crystal & space group & system & functional & remark & result \\
\hline
Mo & Im-3m & F migration by the interstitial mechanism & RPBE + harmonic transition-state theory on rescaled r²SCAN geometries and vibrations & not checked against measurements; most of the impurity would be trapped at vacancies, so a measured diffusivity would be lower & log₁₀[D(100 °C)/(m² s⁻¹)] -9.5; log₁₀[D(400 °C)/(m² s⁻¹)] -8.4; log₁₀[D(800 °C)/(m² s⁻¹)] -7.9; Arrhenius activation energy E$_{a}$ of diffusion at 400 °C 0.18 eV; log₁₀[D₀/(m² s⁻¹)] at 400 °C -7.0 \\
Al$_{3}$Sc & Pm$\bar{3}$m, cubic & migration of the oxygen interstitial & RPBE + harmonic transition-state theory on rescaled r²SCAN geometries and vibrations & not checked against measurements & log₁₀[D(100 °C)/(m² s⁻¹)] -12.9; log₁₀[D(400 °C)/(m² s⁻¹)] -10.0; log₁₀[D(800 °C)/(m² s⁻¹)] -8.6; Arrhenius activation energy E$_{a}$ of diffusion at 400 °C 0.48 eV; log₁₀[D₀/(m² s⁻¹)] at 400 °C -6.4 \\
RuSi & Pm-3m & B migration by the interstitial mechanism & r²SCAN + harmonic transition-state theory & not checked against measurements; most of the impurity would be trapped at vacancies, so a measured diffusivity would be lower & log₁₀[D(100 °C)/(m² s⁻¹)] -27.9; log₁₀[D(400 °C)/(m² s⁻¹)] -18.1; log₁₀[D(800 °C)/(m² s⁻¹)] -13.6; Arrhenius activation energy E$_{a}$ of diffusion at 400 °C 1.62 eV; log₁₀[D₀/(m² s⁻¹)] at 400 °C -6.0 \\
Ni$_{3}$Si & Pm$\bar{3}$m, cubic & migration of the fluorine interstitial & PBEsol + harmonic transition-state theory on rescaled r²SCAN geometries and vibrations & not checked against measurements; most of the impurity would be trapped at vacancies, so a measured diffusivity would be lower & log₁₀[D(100 °C)/(m² s⁻¹)] -18.6; log₁₀[D(400 °C)/(m² s⁻¹)] -13.0; log₁₀[D(800 °C)/(m² s⁻¹)] -10.4; Arrhenius activation energy E$_{a}$ of diffusion at 400 °C 0.94 eV; log₁₀[D₀/(m² s⁻¹)] at 400 °C -6.0 \\
TiAl$_{3}$ & I4/mmm, tetragonal & migration of the oxygen interstitial, direction of lowest diffusivity, approximately isotropic & r²SCAN+rVV10 + harmonic transition-state theory on rescaled r²SCAN geometries and vibrations & not checked against measurements & log₁₀[D(100 °C)/(m² s⁻¹)] -11.9; log₁₀[D(400 °C)/(m² s⁻¹)] -9.3; log₁₀[D(800 °C)/(m² s⁻¹)] -8.4; Arrhenius activation energy E$_{a}$ of diffusion at 400 °C 0.37 eV; log₁₀[D₀/(m² s⁻¹)] at 400 °C -6.5 \\
excess hydrogen atom in a-MoN & - & averaged over cells, tunneling neglected & RPBE + harmonic transition-state theory on rescaled r²SCAN geometries and vibrations & not checked against measurements; an unconverged hop may be higher; for H in metallic glasses such barriers are mostly above the measured ones; a learned potential made the glass; may be off by several orders of magnitude & diffusion coefficient at 25 °C as log₁₀(D/(m²/s)) -27.0; diffusion coefficient at 100 °C as log₁₀(D/(m²/s)) -22.9; diffusion coefficient at 400 °C as log₁₀(D/(m²/s)) -15.5 \\
Pd$_{2}$Si & P$\bar{6}$2m, hexagonal & migration of the nitrogen interstitial, slowest diffusion direction, parallel to the (001) plane & r²SCAN+rVV10 + harmonic transition-state theory on rescaled r²SCAN geometries and vibrations & not checked against measurements; one saddle of the network is mostly a move of host atoms, with an assumed prefactor & log₁₀[D(100 °C)/(m² s⁻¹)] -31.1; log₁₀[D(400 °C)/(m² s⁻¹)] -20.3; log₁₀[D(800 °C)/(m² s⁻¹)] -15.3; Arrhenius activation energy E$_{a}$ of diffusion at 400 °C 1.79 eV; log₁₀[D₀/(m² s⁻¹)] at 400 °C -6.9 \\
NiSi & Pnma & P migration by the interstitial mechanism, at rest P takes a site of Ni and pushes that atom out, in the slowest direction, along [001] & r²SCAN+rVV10 + harmonic transition-state theory on rescaled r²SCAN geometries and vibrations & not checked against measurements; one saddle of the network is mostly a move of host atoms, with an assumed prefactor; most of the impurity would be trapped at vacancies, so a measured diffusivity would be lower; reaching this path from the most stable site may cost more & log₁₀[D(100 °C)/(m² s⁻¹)] -31.4; log₁₀[D(400 °C)/(m² s⁻¹)] -20.1; log₁₀[D(800 °C)/(m² s⁻¹)] -15.0; Arrhenius activation energy E$_{a}$ of diffusion at 400 °C 1.88 eV; log₁₀[D₀/(m² s⁻¹)] at 400 °C -6.0 \\
Ti$_{2}$AlC & P6$_{3}$/mmc, hexagonal & migration of the hydrogen interstitial, tunneling neglected, along the fastest diffusion direction, which lies in the (001) plane & PBEsol + harmonic transition-state theory on rescaled r²SCAN geometries and vibrations & not checked against measurements & log₁₀[D(100 °C)/(m² s⁻¹)] -11.0; log₁₀[D(400 °C)/(m² s⁻¹)] -8.9; log₁₀[D(800 °C)/(m² s⁻¹)] -8.0; Arrhenius activation energy E$_{a}$ of diffusion at 400 °C 0.33 eV; log₁₀[D₀/(m² s⁻¹)] at 400 °C -6.5 \\
Co & Fm$\bar{3}$m, cubic & migration of the carbon interstitial, FM & RPBE + harmonic transition-state theory & this method missed its lab check on diffusivities & log₁₀[D(100 °C)/(m² s⁻¹)] -29.6; log₁₀[D(400 °C)/(m² s⁻¹)] -18.9; log₁₀[D(800 °C)/(m² s⁻¹)] -13.9; Arrhenius activation energy E$_{a}$ of diffusion at 400 °C 1.78 eV; log₁₀[D₀/(m² s⁻¹)] at 400 °C -5.5 \\
TiSi$_{2}$ & Fddd, orthorhombic & migration of the sulfur interstitial, sulfur resides on the site of the silicon atom it pushes out, cell with a shortest and c longest, [100] direction, the slowest & r²SCAN + harmonic transition-state theory & not checked against measurements; most of the impurity would be trapped at vacancies, so a measured diffusivity would be lower & log₁₀[D(100 °C)/(m² s⁻¹)] -24.0; log₁₀[D(400 °C)/(m² s⁻¹)] -16.3; log₁₀[D(800 °C)/(m² s⁻¹)] -12.8; Arrhenius activation energy E$_{a}$ of diffusion at 400 °C 1.27 eV; log₁₀[D₀/(m² s⁻¹)] at 400 °C -6.8 \\
an extra C atom in amorphous W2N & - & mean over cells, no tunneling & PBEsol + harmonic transition-state theory on rescaled r²SCAN geometries and vibrations & not checked against measurements; the glass itself settled at a site, which makes this unsure; for H in metallic glasses such barriers are mostly above the measured ones; a learned potential made the glass; may be off by several orders of magnitude & diffusion coefficient at 25 °C as log₁₀(D/(m²/s)) -54.4; diffusion coefficient at 100 °C as log₁₀(D/(m²/s)) -44.8; diffusion coefficient at 400 °C as log₁₀(D/(m²/s)) -27.8 \\
W & Pm$\bar{3}$n, cubic & migration of the fluorine interstitial & PBEsol + harmonic transition-state theory on rescaled r²SCAN geometries and vibrations & not checked against measurements & log₁₀[D(100 °C)/(m² s⁻¹)] -15.1; log₁₀[D(400 °C)/(m² s⁻¹)] -11.4; log₁₀[D(800 °C)/(m² s⁻¹)] -9.6; Arrhenius activation energy E$_{a}$ of diffusion at 400 °C 0.62 eV; log₁₀[D₀/(m² s⁻¹)] at 400 °C -6.7 \\
NiAl & Pm$\bar{3}$m, cubic & migration of the carbon interstitial & r²SCAN + harmonic transition-state theory & not checked against measurements & log₁₀[D(100 °C)/(m² s⁻¹)] -12.0; log₁₀[D(400 °C)/(m² s⁻¹)] -9.6; log₁₀[D(800 °C)/(m² s⁻¹)] -8.5; Arrhenius activation energy E$_{a}$ of diffusion at 400 °C 0.39 eV; log₁₀[D₀/(m² s⁻¹)] at 400 °C -6.7 \\
TiN & Fm$\bar{3}$m, cubic & migration of the fluorine interstitial & RPBE + harmonic transition-state theory on rescaled r²SCAN geometries and vibrations & not checked against measurements; most of the impurity would be trapped at vacancies, so a measured diffusivity would be lower & log₁₀[D(100 °C)/(m² s⁻¹)] -18.8; log₁₀[D(400 °C)/(m² s⁻¹)] -13.0; log₁₀[D(800 °C)/(m² s⁻¹)] -10.4; Arrhenius activation energy E$_{a}$ of diffusion at 400 °C 0.95 eV; log₁₀[D₀/(m² s⁻¹)] at 400 °C -5.9 \\
Ir & Fm$\bar{3}$m, cubic & migration of the chlorine interstitial & r²SCAN + harmonic transition-state theory & not checked against measurements; the small cell strains the interstitial, raising its energy; the small cell strains the saddle, raising its energy; most of the impurity would be trapped at vacancies, so a measured diffusivity would be lower & log₁₀[D(100 °C)/(m² s⁻¹)] -34.6; log₁₀[D(400 °C)/(m² s⁻¹)] -22.0; log₁₀[D(800 °C)/(m² s⁻¹)] -16.1; Arrhenius activation energy E$_{a}$ of diffusion at 400 °C 2.10 eV; log₁₀[D₀/(m² s⁻¹)] at 400 °C -6.3 \\
Zr & P6$_{3}$/mmc, hexagonal & migration of the oxygen interstitial, direction of lowest diffusivity, approximately isotropic & r²SCAN + harmonic transition-state theory & this method missed its lab check on diffusivities & log₁₀[D(100 °C)/(m² s⁻¹)] -33.6; log₁₀[D(400 °C)/(m² s⁻¹)] -21.3; log₁₀[D(800 °C)/(m² s⁻¹)] -15.7; Arrhenius activation energy E$_{a}$ of diffusion at 400 °C 2.03 eV; log₁₀[D₀/(m² s⁻¹)] at 400 °C -6.1 \\
RuAl & Pm$\bar{3}$m, cubic & migration of the argon interstitial & PBEsol + harmonic transition-state theory on rescaled r²SCAN geometries and vibrations & not checked against measurements; the small cell strains the interstitial, raising its energy; the small cell strains the saddle, raising its energy; the barrier differs much at the rougher settings that chose the path; rough, as the barrier is comparable to kT; most of the impurity would be trapped at vacancies, so a measured diffusivity would be lower & log₁₀[D(100 °C)/(m² s⁻¹)] -8.6; log₁₀[D(400 °C)/(m² s⁻¹)] -7.9; log₁₀[D(800 °C)/(m² s⁻¹)] -7.6; Arrhenius activation energy E$_{a}$ of diffusion at 400 °C 0.11 eV; log₁₀[D₀/(m² s⁻¹)] at 400 °C -7.1 \\
Rh & Fm$\bar{3}$m, cubic & migration of the hydrogen interstitial, over-barrier hopping only & r²SCAN + harmonic transition-state theory & this method missed its lab check on activation energies & log₁₀[D(100 °C)/(m² s⁻¹)] -12.5; log₁₀[D(400 °C)/(m² s⁻¹)] -9.7; log₁₀[D(800 °C)/(m² s⁻¹)] -8.5; Arrhenius activation energy E$_{a}$ of diffusion at 400 °C 0.45 eV; log₁₀[D₀/(m² s⁻¹)] at 400 °C -6.4 \\
V & Im-3m & O migration by the interstitial mechanism & PBEsol + harmonic transition-state theory on rescaled r²SCAN geometries and vibrations & the same calculation in r2SCAN missed its lab check on diffusivities; run without spin, though r2SCAN would give the crystal moments & log₁₀[D(100 °C)/(m² s⁻¹)] -24.2; log₁₀[D(400 °C)/(m² s⁻¹)] -16.4; log₁₀[D(800 °C)/(m² s⁻¹)] -12.8; Arrhenius activation energy E$_{a}$ of diffusion at 400 °C 1.30 eV; log₁₀[D₀/(m² s⁻¹)] at 400 °C -6.7 \\
TaC & Fm$\bar{3}$m, cubic & migration of the oxygen interstitial & r²SCAN+rVV10 + harmonic transition-state theory on rescaled r²SCAN geometries and vibrations & not checked against measurements; most of the impurity would be trapped at vacancies, so a measured diffusivity would be lower & log₁₀[D(100 °C)/(m² s⁻¹)] -19.2; log₁₀[D(400 °C)/(m² s⁻¹)] -13.6; log₁₀[D(800 °C)/(m² s⁻¹)] -11.0; Arrhenius activation energy E$_{a}$ of diffusion at 400 °C 0.93 eV; log₁₀[D₀/(m² s⁻¹)] at 400 °C -6.7 \\
RhAl & Pm-3m & C migration by the interstitial mechanism & r²SCAN+rVV10 + harmonic transition-state theory on rescaled r²SCAN geometries and vibrations & not checked against measurements & log₁₀[D(100 °C)/(m² s⁻¹)] -12.2; log₁₀[D(400 °C)/(m² s⁻¹)] -9.6; log₁₀[D(800 °C)/(m² s⁻¹)] -8.4; Arrhenius activation energy E$_{a}$ of diffusion at 400 °C 0.44 eV; log₁₀[D₀/(m² s⁻¹)] at 400 °C -6.3 \\
RhSi & Pnma, orthorhombic & migration of the oxygen interstitial, ∥ [010], fastest axis & r²SCAN + harmonic transition-state theory & not checked against measurements; rough, as the barrier is comparable to kT & log₁₀[D(100 °C)/(m² s⁻¹)] -8.0; log₁₀[D(400 °C)/(m² s⁻¹)] -7.3; log₁₀[D(800 °C)/(m² s⁻¹)] -7.0; Arrhenius activation energy E$_{a}$ of diffusion at 400 °C 0.11 eV; log₁₀[D₀/(m² s⁻¹)] at 400 °C -6.5 \\
TaN & P$\bar{6}$2m, hexagonal & migration of the hydrogen interstitial, slowest diffusion direction, in the (001) plane, tunneling neglected & RPBE + harmonic transition-state theory on rescaled r²SCAN geometries and vibrations & not checked against measurements & log₁₀[D(100 °C)/(m² s⁻¹)] -45.2; log₁₀[D(400 °C)/(m² s⁻¹)] -27.7; log₁₀[D(800 °C)/(m² s⁻¹)] -19.6; Arrhenius activation energy E$_{a}$ of diffusion at 400 °C 2.91 eV; log₁₀[D₀/(m² s⁻¹)] at 400 °C -5.9 \\